Relaxed structures from a DFT study of Si substituting for Al at the metastable form of the coincidence interface of Al-terminated θ-CuAl2(001) with N-terminated WC-type TaN(0001)

They can include metastable forms and reference structures, such as a clean host or a free molecule. Learned potentials proposed many of the starting structures, and made any amorphous part.

A slab (Al69Cu35N60SiTa45), relaxed in r2SCAN with the first 48 atoms held:
210
Lattice="6.0007 6.0007 0 -12.0015 6.0007 0 0 0 35.68" pbc="T T F"
Ta 0.406 1.334 13.439
Ta 2.379 3.336 13.401
Ta -6.038 5.78 13.444
Ta -8.828 6.54 13.379
Ta -4.007 7.711 13.428
Ta -4.772 10.523 13.443
Ta -2.414 2.139 13.466
Ta -5.202 2.934 13.484
Ta -0.398 4.147 13.478
Ta -3.206 4.921 13.535
Ta 4.409 5.306 13.467
Ta 1.585 6.112 13.48
Ta -1.187 6.921 13.515
Ta -6.847 8.548 13.485
Ta -2.041 9.744 13.464
N 0.813 2.938 14.83
N -1.954 3.702 14.824
N -4.922 4.561 14.791
N -7.68 5.395 14.809
N 0.007 5.747 14.82
N -10.389 6.131 14.807
N -2.795 6.582 14.825
N -5.625 7.399 14.766
N 2.019 7.687 14.844
N -8.499 8.133 14.788
N -3.623 9.255 14.849
N -1.195 0.928 14.883
N 2.797 4.888 14.87
N -6.329 10.164 14.871
N -0.79 8.56 15.039
Al -6.528 4.344 15.823
Al -5.279 8.895 15.844
Al -0.747 2.615 15.869
Al 3.145 6.457 15.865
Al -8.827 6.557 15.943
Al -2.45 8.074 15.897
Al -5.905 11.74 15.856
Al 2.391 3.307 15.981
Cu -4.434 6.116 15.994
Al 0.831 8.003 16.276
Cu -2.296 4.646 16.617
Al 0.194 5.395 16.667
Al -6.345 6.666 17.546
Al -4.558 4.31 17.619
Cu -1.106 0.701 17.705
Cu -2.805 2.608 17.842
Cu -3.472 9.281 17.811
Cu -8.476 8.254 17.87
N -1.285 1.008 6.515
N 0.716 3.008 6.51
N -2.081 3.806 6.535
N -4.876 4.602 6.535
N 2.718 5.011 6.513
N -7.678 5.402 6.508
N -0.08 5.806 6.534
N -10.485 6.207 6.499
N -2.877 6.602 6.536
N -5.68 7.405 6.512
N 1.92 7.806 6.534
N -8.483 8.209 6.498
N -0.877 8.601 6.533
N -3.679 9.405 6.512
N -6.485 10.209 6.506
Ta 0.368 1.355 7.565
Ta -2.43 2.154 7.592
Ta -5.227 2.952 7.6
Ta 2.369 3.357 7.561
Ta -0.429 4.154 7.589
Ta -3.226 4.951 7.605
Ta 4.369 5.357 7.573
Ta -6.029 5.753 7.578
Ta 1.571 6.155 7.591
Ta -8.831 6.555 7.553
Ta -1.227 6.951 7.603
Ta -4.029 7.754 7.578
Ta -6.83 8.556 7.566
Ta -2.028 9.753 7.578
Ta -4.831 10.555 7.564
N -1.212 0.933 9.141
N 0.786 2.935 9.135
N 2.791 4.938 9.14
N -7.603 5.324 9.136
N -10.412 6.129 9.124
N -5.606 7.33 9.14
N -8.407 8.135 9.124
N -3.603 9.326 9.14
N -6.409 10.132 9.134
N -2.01 3.733 9.162
N -4.803 4.528 9.163
N -0.008 5.734 9.161
N -2.801 6.525 9.165
N 1.991 7.733 9.161
N -0.803 8.526 9.162
Ta 0.388 1.331 10.541
Ta 2.391 3.334 10.535
Ta -8.81 6.53 10.524
Ta -6.809 8.534 10.547
Ta -4.809 10.529 10.542
Ta -2.409 2.132 10.571
Ta -5.208 2.931 10.581
Ta -0.411 4.133 10.568
Ta -3.208 4.929 10.588
Ta 4.394 5.333 10.554
Ta -6.007 5.731 10.555
Ta 1.593 6.134 10.57
Ta -1.205 6.93 10.585
Ta -4.005 7.725 10.554
Ta -2.004 9.727 10.557
N -1.21 0.93 11.994
N 0.785 2.931 11.978
N -2.015 3.737 12.025
N -4.814 4.538 12.027
N 2.799 4.939 11.992
N -7.615 5.333 11.98
N -0.01 5.74 12.019
N -10.423 6.135 11.968
N -2.799 6.518 12.026
N -5.626 7.349 11.982
N 1.987 7.739 12.019
N -8.414 8.142 11.964
N -0.809 8.538 12.023
N -3.607 9.33 11.986
N -6.409 10.135 11.997
Cu 1.29 1.324 17.73
Cu 2.138 6.444 18.113
Cu -0.429 3.435 18.164
Cu -6.974 3.892 18.205
Cu -3.832 6.728 18.248
Cu -6.104 9.147 18.202
Al -8.819 5.563 18.486
Al 3.834 4.665 18.916
Al -2.384 4.793 19.232
Al -1.722 7.682 19.203
Al -5.546 11.482 19.319
Al 0.258 5.681 19.543
Al 1.67 3.019 19.618
Al -1.607 1.493 19.821
Al -4.401 2.544 19.758
Al -5.599 5.47 19.805
Al -7.327 7.489 19.892
Al -4.403 8.645 19.925
Cu -9.632 6.689 20.473
Cu -0.619 3.602 20.622
Cu -6.549 3.358 20.66
Cu 2.377 6.35 20.691
Cu -3.537 6.463 20.739
Cu -6.541 9.603 20.714
Al -7.67 5.438 21.682
Al 0.34 1.449 21.767
Al 4.424 5.517 21.946
Al -1.546 5.576 21.934
Al -2.589 8.545 21.945
Al -4.547 10.501 21.938
Al -2.707 2.49 22.023
Al -4.48 4.398 21.981
Al 1.371 4.495 22.017
Al -5.653 7.391 22.029
Al 0.389 7.422 22.019
Al -8.723 8.623 21.957
Cu -0.668 3.527 23.027
Cu -9.622 6.491 23.047
Cu -6.57 3.511 23.099
Cu -3.572 6.529 23.168
Cu -6.659 9.476 23.198
Cu 2.38 6.439 23.273
Al 1.254 2.412 24.073
Al -8.576 4.526 24.093
Al -7.514 7.29 24.061
Al -1.562 1.54 24.243
Al -5.536 5.462 24.247
Al -5.7 11.534 24.188
Al 3.239 4.294 24.332
Al -2.623 4.515 24.288
Al -1.605 7.558 24.322
Al -4.557 8.628 24.262
Al -4.623 2.571 24.364
Al 0.262 5.55 24.357
Cu -0.559 3.524 25.52
Cu -6.623 3.617 25.62
Cu -3.691 6.654 25.653
Al 2.45 6.486 25.815
Al -9.461 6.526 25.89
Cu 0.079 1.075 26.111
Cu -2.832 2.836 26.154
Cu 1.762 3.025 26.322
Al -7.733 8.669 26.328
Al -3.042 9.633 26.51
Al -6.486 6.31 26.59
Cu -5.3 8.639 26.696
Cu -1.523 7.583 26.8
Si -6.339 10.836 26.81
Al -4.545 4.529 26.924
Al -1.92 5.117 26.989
Cu 0.601 5.286 27.023
Cu 0.96 8.036 27.119
Cu 3.285 4.705 27.187
Al -0.305 2.992 27.939
Al -3.743 7.254 28.079
Al -6.844 3.499 28.233
Al -8.582 5.741 28.381
Al -11.287 6.589 28.553
Al -9.303 8.532 28.591
Al -2.933 2.899 28.695
Al 2.217 6.363 28.691
Al -4.712 9.958 28.776
Al -0.586 6.572 28.912
Al -6.65 7.969 28.904
Al 4.648 4.758 29.252
Al -5.594 5.571 29.312
Al -2.876 5.324 29.677

A slab (Al69Cu35N60SiTa45), relaxed in r2SCAN with the first 48 atoms held:
210
Lattice="6.0007 6.0007 0 -12.0015 6.0007 0 0 0 35.68" pbc="T T F"
Ta 0.406 1.334 13.439
Ta 2.379 3.336 13.401
Ta -6.038 5.78 13.444
Ta -8.828 6.54 13.379
Ta -4.007 7.711 13.428
Ta -4.772 10.523 13.443
Ta -2.414 2.139 13.466
Ta -5.202 2.934 13.484
Ta -0.398 4.147 13.478
Ta -3.206 4.921 13.535
Ta 4.409 5.306 13.467
Ta 1.585 6.112 13.48
Ta -1.187 6.921 13.515
Ta -6.847 8.548 13.485
Ta -2.041 9.744 13.464
N 0.813 2.938 14.83
N -1.954 3.702 14.824
N -4.922 4.561 14.791
N -7.68 5.395 14.809
N 0.007 5.747 14.82
N -10.389 6.131 14.807
N -2.795 6.582 14.825
N -5.625 7.399 14.766
N 2.019 7.687 14.844
N -8.499 8.133 14.788
N -3.623 9.255 14.849
N -1.195 0.928 14.883
N 2.797 4.888 14.87
N -6.329 10.164 14.871
N -0.79 8.56 15.039
Al -6.528 4.344 15.823
Al -5.279 8.895 15.844
Al -0.747 2.615 15.869
Al 3.145 6.457 15.865
Al -8.827 6.557 15.943
Al -2.45 8.074 15.897
Al -5.905 11.74 15.856
Al 2.391 3.307 15.981
Cu -4.434 6.116 15.994
Al 0.831 8.003 16.276
Cu -2.296 4.646 16.617
Al 0.194 5.395 16.667
Al -6.345 6.666 17.546
Al -4.558 4.31 17.619
Cu -1.106 0.701 17.705
Cu -2.805 2.608 17.842
Cu -3.472 9.281 17.811
Cu -8.476 8.254 17.87
N -1.285 1.008 6.515
N 0.716 3.008 6.51
N -2.081 3.806 6.535
N -4.876 4.602 6.535
N 2.718 5.01 6.513
N -7.678 5.402 6.508
N -0.08 5.806 6.534
N -10.485 6.207 6.499
N -2.877 6.602 6.536
N -5.68 7.405 6.512
N 1.92 7.806 6.534
N -8.482 8.209 6.498
N -0.876 8.601 6.533
N -3.679 9.405 6.512
N -6.485 10.209 6.506
Ta 0.368 1.355 7.565
Ta -2.43 2.154 7.592
Ta -5.227 2.951 7.6
Ta 2.369 3.357 7.561
Ta -0.429 4.154 7.59
Ta -3.226 4.951 7.605
Ta 4.369 5.357 7.573
Ta -6.029 5.753 7.578
Ta 1.571 6.155 7.591
Ta -8.831 6.555 7.553
Ta -1.226 6.951 7.603
Ta -4.029 7.754 7.579
Ta -6.83 8.556 7.566
Ta -2.028 9.753 7.578
Ta -4.831 10.555 7.564
N -1.212 0.933 9.141
N 0.786 2.935 9.135
N 2.791 4.938 9.14
N -7.603 5.324 9.136
N -10.412 6.129 9.124
N -5.606 7.33 9.14
N -8.407 8.135 9.124
N -3.603 9.326 9.14
N -6.409 10.132 9.134
N -2.01 3.733 9.162
N -4.803 4.528 9.163
N -0.008 5.734 9.161
N -2.801 6.525 9.165
N 1.991 7.733 9.161
N -0.803 8.526 9.162
Ta 0.388 1.331 10.542
Ta 2.391 3.334 10.535
Ta -8.81 6.53 10.524
Ta -6.809 8.534 10.547
Ta -4.809 10.529 10.542
Ta -2.409 2.132 10.571
Ta -5.208 2.931 10.581
Ta -0.411 4.133 10.568
Ta -3.208 4.929 10.588
Ta 4.394 5.333 10.554
Ta -6.007 5.731 10.555
Ta 1.593 6.134 10.569
Ta -1.205 6.93 10.585
Ta -4.005 7.725 10.554
Ta -2.004 9.727 10.557
N -1.21 0.93 11.993
N 0.785 2.931 11.978
N -2.016 3.737 12.025
N -4.814 4.537 12.026
N 2.799 4.939 11.992
N -7.615 5.332 11.98
N -0.011 5.74 12.019
N -10.423 6.134 11.968
N -2.799 6.519 12.026
N -5.625 7.348 11.982
N 1.987 7.739 12.019
N -8.414 8.142 11.964
N -0.809 8.538 12.023
N -3.607 9.33 11.986
N -6.409 10.135 11.997
Cu 1.284 1.334 17.739
Cu 2.123 6.447 18.104
Cu -0.437 3.439 18.164
Cu -6.967 3.895 18.216
Cu -3.828 6.734 18.238
Cu -6.102 9.145 18.184
Al -8.812 5.565 18.494
Al 3.846 4.667 18.885
Al -2.391 4.78 19.233
Al -1.729 7.692 19.212
Al -5.53 11.472 19.297
Al 0.232 5.704 19.536
Al 1.681 3.064 19.593
Al -4.431 2.553 19.739
Al -1.578 1.504 19.819
Al -5.601 5.474 19.803
Al -7.319 7.495 19.889
Al -4.405 8.638 19.919
Cu -9.634 6.713 20.477
Cu -0.595 3.611 20.626
Cu 2.367 6.351 20.649
Cu -6.562 3.383 20.686
Cu -3.537 6.452 20.721
Cu -6.538 9.621 20.687
Al -7.647 5.477 21.747
Al 0.369 1.515 21.819
Al 4.423 5.541 21.895
Al -1.548 5.564 21.916
Al -2.596 8.543 21.934
Al -4.511 10.513 21.886
Al -2.72 2.532 21.97
Al -4.539 4.414 22.02
Al 1.401 4.477 22.034
Al -5.662 7.412 22.012
Al 0.364 7.431 22.002
Al -8.669 8.662 21.97
Cu -0.629 3.512 23.034
Cu -9.617 6.531 22.997
Cu -6.622 3.534 23.128
Cu -3.579 6.51 23.132
Cu 2.36 6.448 23.2
Cu -6.585 9.54 23.188
Al -7.574 7.382 24.11
Al -5.697 11.689 24.056
Al -1.624 1.557 24.162
Al -2.674 4.441 24.2
Al -8.629 4.607 24.182
Al -4.532 8.621 24.176
Al 1.371 2.399 24.316
Al -4.672 2.537 24.346
Al 3.354 4.336 24.311
Al 0.234 5.538 24.301
Al -1.621 7.538 24.334
Al -5.597 5.541 24.357
Cu -0.595 3.485 25.487
Cu -6.693 3.527 25.626
Cu -3.648 6.638 25.599
Al 2.447 6.473 25.756
Cu -2.88 2.815 26.138
Cu -5.893 7.639 26.116
Cu -0.453 0.883 26.205
Al -6.385 10.14 26.167
Al -10.089 6.036 26.284
Al -3.226 9.307 26.407
Al -8.35 8.184 26.516
Al -7.371 5.664 26.566
Al -2.036 5.16 26.772
Cu 1.28 2.624 26.892
Cu 3.042 4.504 26.903
Al -4.725 4.595 26.921
Cu 0.495 5.243 26.888
Cu -1.576 7.527 26.912
Cu 0.868 8.009 26.992
Al -0.921 3.013 27.956
Al -3.992 7.236 28.024
Al -0.942 9.432 28.294
Si -3.348 2.675 28.531
Al -4.624 10.206 28.47
Al 4.735 5.084 28.645
Al 2.017 6.18 28.619
Al -6.565 8.206 28.57
Al 0.683 0.921 28.691
Al -8.636 6.212 28.823
Al -0.756 6.168 28.929
Al 2.796 2.962 28.957
Al -5.888 5.645 29.264
Al -3.217 5.019 29.424

A slab (Al69Cu35N60SiTa45), relaxed in r2SCAN with the first 48 atoms held:
210
Lattice="6.0007 6.0007 0 -12.0015 6.0007 0 0 0 35.68" pbc="T T F"
Ta 0.406 1.334 13.439
Ta 2.379 3.336 13.401
Ta -6.038 5.78 13.444
Ta -8.828 6.54 13.379
Ta -4.007 7.711 13.428
Ta -4.772 10.523 13.443
Ta -2.414 2.139 13.466
Ta -5.202 2.934 13.484
Ta -0.398 4.147 13.478
Ta -3.206 4.921 13.535
Ta 4.409 5.306 13.467
Ta 1.585 6.112 13.48
Ta -1.187 6.921 13.515
Ta -6.847 8.548 13.485
Ta -2.041 9.744 13.464
N 0.813 2.938 14.83
N -1.954 3.702 14.824
N -4.922 4.561 14.791
N -7.68 5.395 14.809
N 0.007 5.747 14.82
N -10.389 6.131 14.807
N -2.795 6.582 14.825
N -5.625 7.399 14.766
N 2.019 7.687 14.844
N -8.499 8.133 14.788
N -3.623 9.255 14.849
N -1.195 0.928 14.883
N 2.797 4.888 14.87
N -6.329 10.164 14.871
N -0.79 8.56 15.039
Al -6.528 4.344 15.823
Al -5.279 8.895 15.844
Al -0.747 2.615 15.869
Al 3.145 6.457 15.865
Al -8.827 6.557 15.943
Al -2.45 8.074 15.897
Al -5.905 11.74 15.856
Al 2.391 3.307 15.981
Cu -4.434 6.116 15.994
Al 0.831 8.003 16.276
Cu -2.296 4.646 16.617
Al 0.194 5.395 16.667
Al -6.345 6.666 17.546
Al -4.558 4.31 17.619
Cu -1.106 0.701 17.705
Cu -2.805 2.608 17.842
Cu -3.472 9.281 17.811
Cu -8.476 8.254 17.87
N -1.285 1.008 6.515
N 0.716 3.008 6.51
N -2.081 3.806 6.535
N -4.876 4.602 6.535
N 2.718 5.011 6.513
N -7.678 5.402 6.508
N -0.08 5.806 6.534
N -10.485 6.207 6.499
N -2.877 6.602 6.536
N -5.68 7.405 6.513
N 1.92 7.806 6.534
N -8.482 8.209 6.498
N -0.877 8.601 6.533
N -3.679 9.405 6.512
N -6.485 10.209 6.506
Ta 0.368 1.355 7.565
Ta -2.43 2.154 7.592
Ta -5.227 2.952 7.6
Ta 2.369 3.357 7.561
Ta -0.429 4.154 7.59
Ta -3.226 4.952 7.605
Ta 4.369 5.357 7.573
Ta -6.029 5.753 7.578
Ta 1.571 6.155 7.591
Ta -8.831 6.555 7.553
Ta -1.226 6.951 7.603
Ta -4.029 7.754 7.579
Ta -6.83 8.556 7.566
Ta -2.028 9.753 7.578
Ta -4.831 10.555 7.564
N -1.212 0.933 9.141
N 0.786 2.935 9.135
N 2.791 4.938 9.14
N -7.603 5.324 9.136
N -10.412 6.129 9.124
N -5.606 7.33 9.14
N -8.407 8.135 9.125
N -3.603 9.326 9.14
N -6.409 10.132 9.134
N -2.01 3.733 9.162
N -4.803 4.528 9.163
N -0.008 5.734 9.162
N -2.801 6.525 9.165
N 1.991 7.733 9.161
N -0.803 8.526 9.162
Ta 0.388 1.331 10.541
Ta 2.391 3.334 10.535
Ta -8.81 6.53 10.525
Ta -6.809 8.534 10.547
Ta -4.809 10.529 10.542
Ta -2.409 2.132 10.571
Ta -5.207 2.931 10.581
Ta -0.411 4.133 10.568
Ta -3.208 4.929 10.588
Ta 4.394 5.333 10.555
Ta -6.007 5.731 10.555
Ta 1.593 6.134 10.57
Ta -1.205 6.93 10.585
Ta -4.005 7.725 10.554
Ta -2.004 9.727 10.557
N -1.21 0.93 11.993
N 0.785 2.931 11.978
N -2.016 3.737 12.025
N -4.814 4.538 12.027
N 2.799 4.939 11.992
N -7.615 5.333 11.98
N -0.01 5.74 12.019
N -10.423 6.135 11.968
N -2.799 6.518 12.026
N -5.626 7.348 11.982
N 1.987 7.739 12.019
N -8.414 8.142 11.964
N -0.809 8.538 12.023
N -3.607 9.33 11.986
N -6.409 10.135 11.997
Cu 1.289 1.324 17.727
Cu 2.144 6.443 18.115
Cu -0.429 3.434 18.163
Cu -6.974 3.889 18.202
Cu -3.819 6.724 18.24
Cu -6.107 9.149 18.201
Al -8.817 5.563 18.483
Al 3.836 4.663 18.916
Al -2.385 4.788 19.235
Al -1.721 7.679 19.21
Al -5.54 11.482 19.321
Al 0.261 5.679 19.541
Al 1.675 3.018 19.618
Al -4.407 2.534 19.749
Al -1.608 1.491 19.82
Al -5.597 5.47 19.8
Al -7.324 7.487 19.897
Al -4.414 8.615 19.917
Cu -9.626 6.685 20.478
Cu -0.612 3.603 20.618
Cu -6.549 3.357 20.658
Cu 2.376 6.347 20.693
Cu -3.539 6.453 20.746
Cu -6.534 9.605 20.71
Al -7.631 5.449 21.713
Al 0.348 1.464 21.766
Al 4.406 5.511 21.935
Al -1.548 5.574 21.929
Al -2.586 8.523 21.938
Al -4.512 10.49 21.912
Al -2.709 2.483 22.016
Al -4.488 4.388 21.968
Al 1.385 4.487 22.026
Al -5.652 7.406 22.046
Al 0.388 7.405 22.009
Al -8.705 8.638 21.976
Cu -0.658 3.527 23.02
Cu -9.6 6.496 23.033
Cu -6.573 3.492 23.105
Cu -3.592 6.511 23.19
Cu -6.631 9.499 23.189
Cu 2.382 6.413 23.291
Al -5.716 11.638 24.038
Al 1.297 2.46 24.081
Al -8.595 4.489 24.079
Al -7.54 7.343 24.112
Al -2.631 4.49 24.246
Al -5.598 5.477 24.184
Al -1.604 1.571 24.252
Al -4.622 2.542 24.321
Al -1.643 7.562 24.306
Al -4.605 8.606 24.327
Al 0.251 5.553 24.357
Al 3.345 4.29 24.46
Cu -0.595 3.533 25.513
Cu -6.596 3.611 25.658
Cu -3.733 6.59 25.714
Al 2.439 6.479 25.849
Al -9.53 6.438 25.851
Cu 0.069 1.09 26.037
Cu -2.915 2.875 26.135
Cu 1.698 2.945 26.406
Al -7.795 8.499 26.499
Al -3.078 9.555 26.471
Al -6.414 6.192 26.576
Al -6.276 10.732 26.559
Cu -1.476 7.49 26.727
Cu -5.287 8.454 26.781
Al -2.015 5.072 27.011
Cu 0.527 5.271 27.019
Si -4.587 4.483 27.103
Cu 0.941 8.07 27.121
Cu 3.228 4.634 27.169
Al -0.424 2.911 27.902
Al -3.559 7.307 28.215
Al -8.517 5.727 28.335
Al -1.02 9.324 28.344
Al -11.223 6.542 28.417
Al -3.007 2.812 28.709
Al 2.159 6.294 28.666
Al -9.309 8.51 28.712
Al -4.604 9.876 28.794
Al -0.663 6.512 28.935
Al -6.618 7.843 28.93
Al -7.294 10.584 29.131
Al -5.627 5.416 29.294
Al -2.958 5.222 29.712

A slab (Al69Cu35N60SiTa45), relaxed in r2SCAN with the first 48 atoms held:
210
Lattice="6.0007 6.0007 0 -12.0015 6.0007 0 0 0 35.68" pbc="T T F"
Ta 0.406 1.334 13.439
Ta 2.379 3.336 13.401
Ta -6.038 5.78 13.444
Ta -8.828 6.54 13.379
Ta -4.007 7.711 13.428
Ta -4.772 10.523 13.443
Ta -2.414 2.139 13.466
Ta -5.202 2.934 13.484
Ta -0.398 4.147 13.478
Ta -3.206 4.921 13.535
Ta 4.409 5.306 13.467
Ta 1.585 6.112 13.48
Ta -1.187 6.921 13.515
Ta -6.847 8.548 13.485
Ta -2.041 9.744 13.464
N 0.813 2.938 14.83
N -1.954 3.702 14.824
N -4.922 4.561 14.791
N -7.68 5.395 14.809
N 0.007 5.747 14.82
N -10.389 6.131 14.807
N -2.795 6.582 14.825
N -5.625 7.399 14.766
N 2.019 7.687 14.844
N -8.499 8.133 14.788
N -3.623 9.255 14.849
N -1.195 0.928 14.883
N 2.797 4.888 14.87
N -6.329 10.164 14.871
N -0.79 8.56 15.039
Al -6.528 4.344 15.823
Al -5.279 8.895 15.844
Al -0.747 2.615 15.869
Al 3.145 6.457 15.865
Al -8.827 6.557 15.943
Al -2.45 8.074 15.897
Al -5.905 11.74 15.856
Al 2.391 3.307 15.981
Cu -4.434 6.116 15.994
Al 0.831 8.003 16.276
Cu -2.296 4.646 16.617
Al 0.194 5.395 16.667
Al -6.345 6.666 17.546
Al -4.558 4.31 17.619
Cu -1.106 0.701 17.705
Cu -2.805 2.608 17.842
Cu -3.472 9.281 17.811
Cu -8.476 8.254 17.87
N -1.286 1.008 6.515
N 0.716 3.008 6.51
N -2.082 3.806 6.535
N -4.876 4.602 6.535
N 2.718 5.011 6.513
N -7.678 5.402 6.508
N -0.08 5.806 6.534
N -10.485 6.207 6.499
N -2.877 6.602 6.536
N -5.68 7.405 6.512
N 1.92 7.806 6.533
N -8.483 8.209 6.498
N -0.877 8.601 6.533
N -3.679 9.405 6.512
N -6.485 10.209 6.506
Ta 0.368 1.355 7.564
Ta -2.43 2.154 7.592
Ta -5.227 2.952 7.6
Ta 2.369 3.357 7.561
Ta -0.429 4.154 7.589
Ta -3.226 4.951 7.605
Ta 4.369 5.357 7.573
Ta -6.029 5.753 7.578
Ta 1.571 6.155 7.591
Ta -8.831 6.556 7.553
Ta -1.227 6.951 7.603
Ta -4.029 7.754 7.579
Ta -6.83 8.556 7.566
Ta -2.028 9.753 7.578
Ta -4.832 10.555 7.564
N -1.212 0.933 9.141
N 0.786 2.935 9.135
N 2.791 4.938 9.139
N -7.603 5.324 9.136
N -10.412 6.129 9.124
N -5.606 7.33 9.14
N -8.407 8.134 9.124
N -3.603 9.326 9.14
N -6.409 10.132 9.134
N -2.01 3.734 9.162
N -4.803 4.528 9.164
N -0.008 5.734 9.161
N -2.801 6.525 9.165
N 1.991 7.733 9.161
N -0.803 8.526 9.162
Ta 0.388 1.331 10.541
Ta 2.391 3.334 10.535
Ta -8.81 6.53 10.525
Ta -6.809 8.534 10.547
Ta -4.809 10.529 10.542
Ta -2.409 2.132 10.571
Ta -5.208 2.931 10.581
Ta -0.411 4.133 10.568
Ta -3.208 4.929 10.588
Ta 4.394 5.333 10.554
Ta -6.007 5.731 10.555
Ta 1.593 6.134 10.569
Ta -1.205 6.93 10.585
Ta -4.005 7.725 10.554
Ta -2.004 9.727 10.557
N -1.21 0.93 11.994
N 0.785 2.931 11.978
N -2.016 3.737 12.025
N -4.814 4.538 12.027
N 2.8 4.939 11.992
N -7.615 5.333 11.98
N -0.01 5.74 12.019
N -10.423 6.135 11.968
N -2.799 6.519 12.026
N -5.626 7.349 11.982
N 1.987 7.739 12.019
N -8.414 8.142 11.964
N -0.809 8.538 12.023
N -3.607 9.33 11.987
N -6.409 10.135 11.997
Cu 1.268 1.336 17.705
Cu 2.108 6.453 18.088
Cu -0.437 3.442 18.175
Cu -6.981 3.915 18.216
Cu -3.815 6.721 18.246
Cu -6.103 9.136 18.189
Al -8.836 5.581 18.49
Al 3.828 4.666 18.897
Al -2.385 4.772 19.25
Al -1.719 7.695 19.236
Al -5.533 11.478 19.311
Al 0.241 5.707 19.549
Al 1.67 2.987 19.587
Al -1.54 1.543 19.804
Al -4.424 2.581 19.753
Al -5.587 5.464 19.821
Al -7.332 7.455 19.892
Al -4.391 8.62 19.918
Cu -9.616 6.655 20.549
Cu 2.393 6.385 20.608
Cu -6.564 3.394 20.693
Cu -0.575 3.621 20.667
Cu -6.521 9.583 20.666
Cu -3.524 6.451 20.75
Al 0.4 1.543 21.814
Al -7.637 5.469 21.849
Al 4.443 5.533 21.754
Al -1.517 5.583 21.945
Al -4.457 10.502 21.869
Al -2.676 2.578 21.962
Al -4.523 4.414 22.04
Al 1.422 4.498 21.968
Al -5.642 7.388 22.014
Al 0.393 7.425 21.985
Al -2.561 8.509 21.954
Al -8.666 8.582 21.959
Cu -0.597 3.556 23.105
Cu 2.439 6.459 23.13
Cu -6.548 9.528 23.133
Cu -6.59 3.49 23.151
Cu -9.606 6.483 23.158
Cu -3.525 6.49 23.18
Al -5.841 11.762 23.851
Al 3.328 4.316 24.117
Al -1.644 1.665 24.197
Al -7.554 7.455 24.209
Al -4.545 8.508 24.215
Al 1.346 2.498 24.336
Al -8.626 4.401 24.274
Al 0.35 5.499 24.334
Al -5.63 5.563 24.303
Al -4.562 2.507 24.352
Al -2.611 4.461 24.354
Al -1.538 7.498 24.435
Cu -6.593 3.521 25.634
Cu -0.591 3.489 25.623
Cu -3.603 6.618 25.643
Al 2.594 6.337 25.669
Al -6.385 9.93 25.696
Al -10.012 6.201 25.784
Cu -0.616 0.566 26.134
Cu 0.302 7.142 26.239
Cu -5.918 7.537 26.332
Al -8.703 8.637 26.346
Cu -2.801 2.599 26.405
Al -4.493 4.491 26.503
Al -7.505 5.625 26.501
Al -3.863 9.274 26.713
Al -1.65 5.45 26.761
Cu 1.023 2.187 27.005
Cu 1.042 4.835 27.069
Cu -1.875 7.963 27.135
Cu 3.866 4.885 27.15
Al -5.354 11.215 27.996
Al -0.915 3.239 28.136
Al -6.38 3.595 28.232
Al -3.778 6.649 28.158
Al 2.46 6.625 28.358
Al -6.918 8.945 28.449
Al -9.095 6.871 28.485
Al -3.668 3.329 28.733
Al -6.375 6.363 28.741
Al -0.223 6.781 28.738
Al 2.328 3.576 28.87
Si -2.069 5.194 29.385
Al 0.462 1.424 29.505
Al 4.487 5.348 29.624
